HSE06-D3(BJ)//r2SCAN+rVV10 gives the reaction O-Mn(EtCp)* + N2H4 → O-Mn(NHNH2)* + EtCpH (co-reactant's ligand exchange; following O-H* + Mn(EtCp)2 → O-Mn(EtCp)* + EtCpH; the grafted Mn is bonded to one O and one OH of the surface) on α-cristobalite SiO<sub>2</sub>(101) surface with a single-silanol density of 4.9 nm⁻² (1.63 nm² simulation cell) (remark: not checked against measurements) a pre-reaction adsorption energy, negative when bound of -0.90 eV, an energy of reaction between isolated reactants and isolated products of 0.87 eV, an energy change from separated reactants to products still adsorbed on the surface of -0.04 eV and an E<sub>des</sub> (product) of 0.90 eV. rev-vdW-DF2//r2SCAN+rVV10 predicts that the etch step (*Ge)GeF3 + H2O(g) → *GeH + GeF3(OH)(g) (H2O breaking the last Ge-Ge back bond; once the site has reacted with 2 F2) on F-terminated Ge(110) (one F per surface Ge atom) (lateral cell size: 1.36 nm²) (remark: not checked against measurements) has an initial-state adsorption energy E<sub>ad</sub> (negative for binding) of -0.64 eV.